Rb2ZnO2 [Ibam] | r2SCAN meta-GGA | density 4.734 g/cm³ | mean distance to the nearest neighbour 2.335 Å | lattice constant a 6.244 Å | lattice constant b 11.03 Å | lattice constant c 5.468 Å | mean distance from the Rb site to its 10 nearest neighbours 3.097 Å
Ba2CaO3 (barium calcium oxide) [Immm, no. 71] | HSE06 hybrid DFT | density 5.387 g/cm³ | mean distance to the nearest neighbour 2.551 Å | lattice constant a 3.691 Å | lattice constant c 11.40 Å | mean distance from the Ca site to its 6 nearest neighbours 2.534 Å
Mg2ZnNi [P4/mmm] | r2SCAN meta-GGA | density 4.690 g/cm³ | mean distance to the nearest neighbour 2.710 Å | lattice constant a 4.339 Å | lattice constant c 3.248 Å | mean distance from the Zn site to its 14 nearest neighbours 2.889 Å
TaNb2WO6 [R3] | r2SCAN meta-GGA | density 9.516 g/cm³ | mean distance to the nearest neighbour 2.093 Å | lattice constant a 4.844 Å | lattice constant c 16.65 Å | mean distance from Nb to its 6 nearest neighbours 2.139 Å | mean distance from Ta to its 6 nearest neighbours 2.105 Å
Na3BiS4 (sodium bismuth sulfide) [I-42m, no. 121] | r2SCAN meta-GGA | density 2.841 g/cm³ | mean distance to the nearest neighbour 2.572 Å | lattice constant a 6.355 Å | lattice constant c 11.76 Å | mean distance from the Na site to its 4 nearest neighbours 2.772 Å
Al2CN2O2 [P63/mmc, no. 194] | r2SCAN meta-GGA | density 3.064 g/cm³ | mean distance to the nearest neighbour 1.563 Å | lattice constant a 2.949 Å | lattice constant c 18.13 Å | mean distance from the Al site to its 7 nearest neighbours 2.127 Å
LaScO2 (lanthanum scandium oxide) [R-3m, no. 166] | DFT (PBEsol) | density 4.709 g/cm³ | mean distance to the nearest neighbour 2.093 Å | lattice constant a 3.806 Å | lattice constant c 18.21 Å | mean distance from the La site to its 6 nearest neighbours 2.438 Å
Ti2GaC [R3m] | r2SCAN meta-GGA | density 5.402 g/cm³ | mean distance to the nearest neighbour 2.284 Å | lattice constant a 3.059 Å | lattice constant c 20.20 Å | mean distance from the C site to its 6 nearest neighbours 2.105 Å
K3Lu3SeS5 [P31m, no. 157] | HSE06 hybrid DFT | density 4.723 g/cm³ | mean distance to the nearest neighbour 2.841 Å | lattice constant a 6.868 Å | lattice constant c 7.586 Å | mean distance from Se to its 3 nearest neighbours 2.831 Å | mean distance from S to its 3 nearest neighbours 2.717 Å
FeAlH6 [R-3] | DFT (PBEsol) | density 2.814 g/cm³ | mean distance to the nearest neighbour 1.591 Å | lattice constant a 4.158 Å | lattice constant c 10.51 Å | mean distance from the Fe site to its 6 nearest neighbours 1.565 Å
RbAg2H3 (rubidium silver hydride) [Immm, no. 71] | r2SCAN meta-GGA | density 5.535 g/cm³ | mean distance to the nearest neighbour 2.065 Å | lattice constant a 3.326 Å | lattice constant b 5.201 Å | lattice constant c 10.55 Å | mean distance from the Ag site to its 5 nearest neighbours 2.197 Å
BaLiN (barium lithium nitride) [I4mm, no. 107] | DFT (PBEsol) | density 4.695 g/cm³ | mean distance to the nearest neighbour 2.095 Å | lattice constant a 3.997 Å | lattice constant c 7.009 Å | mean distance from the Li site to its first shell of neighbours 1.859 Å
Cu5Ga [Cmmm] | r2SCAN meta-GGA | density 8.996 g/cm³ | mean distance to the nearest neighbour 2.540 Å | lattice constant a 3.624 Å | lattice constant b 10.80 Å | lattice constant c 3.655 Å | mean distance from the Ga site to its 12 nearest neighbours 2.572 Å
TaV2SiC4 [P3m1, no. 156] | r2SCAN meta-GGA | density 6.339 g/cm³ | mean distance to the nearest neighbour 1.947 Å | lattice constant a 3.188 Å | lattice constant c 10.68 Å | mean distance from the Ta site to its 4 nearest neighbours 2.061 Å
Ba2NiSi3 [Pmm2] | r2SCAN meta-GGA | density 4.689 g/cm³ | mean distance to the nearest neighbour 2.701 Å | lattice constant a 3.997 Å | lattice constant b 5.098 Å | lattice constant c 7.257 Å | mean distance from the Ba site to its 12 nearest neighbours 3.477 Å
Li2Mg2InGaO6 [C2, no. 5] | HSE06 hybrid DFT | density 4.999 g/cm³ | mean distance to the nearest neighbour 2.046 Å | lattice constant a 5.146 Å | lattice constant b 9.068 Å | lattice constant c 5.132 Å | β of the conventional cell 107.9 °
La-Pt-Mg-Cd compound La4Pt4MgCd [C2/m, no. 12] | r2SCAN meta-GGA | density 10.19 g/cm³ | mean distance to the nearest neighbour 2.871 Å | lattice constant a 7.582 Å | lattice constant b 8.594 Å | lattice constant c 7.580 Å | β of the conventional cell 103.6 °
Nb-Ru-Rh-Pt compound NbRuRhPt [Pmmm, no. 47] | r2SCAN meta-GGA | density 13.83 g/cm³ | mean distance to the nearest neighbour 2.722 Å | lattice constant a 3.815 Å | lattice constant b 3.882 Å | lattice constant c 3.987 Å | mean distance from the Nb site to its 12 nearest neighbours 2.754 Å
SrLuO4 [Cm] | DFT (PBEsol) | density 6.487 g/cm³ | mean distance to the nearest neighbour 1.909 Å | lattice constant b 3.736 Å | lattice constant c 6.666 Å | β of the conventional cell 95.38 ° | mean distance from the Lu site to its 8 nearest neighbours 2.396 Å
elpasolite Cs2KAlF6 | r2SCAN meta-GGA | density 4.257 g/cm³ | mean distance to the nearest neighbour 2.170 Å | lattice constant a 8.861 Å | mean distance from the F site to its first shell of neighbours 1.826 Å
Si3C [P63mc] | r2SCAN meta-GGA | density 2.710 g/cm³ | mean distance to the nearest neighbour 2.029 Å | lattice constant a 3.413 Å | lattice constant c 11.69 Å | mean distance from the Si site to its first shell of neighbours 2.135 Å
PbGeO4 [P21/c] | r2SCAN meta-GGA | density 8.966 g/cm³ | mean distance to the nearest neighbour 1.918 Å | lattice constant a 5.059 Å | lattice constant b 4.966 Å | lattice constant c 5.090 Å | β of the conventional cell 95.07 °
Zr-Rh-Zn compound ZrRh2Zn [Fm-3m, no. 225] | r2SCAN meta-GGA | density 9.816 g/cm³ | mean distance to the nearest neighbour 2.710 Å | lattice constant a 6.259 Å | mean distance from the Zr site to its 8 nearest neighbours 2.710 Å
Cs2NaAsF6 [Fm-3m] | HSE06 hybrid DFT | density 4.427 g/cm³ | mean distance to the nearest neighbour 2.321 Å | lattice constant a 8.949 Å | mean distance from the Na site to its 6 nearest neighbours 2.408 Å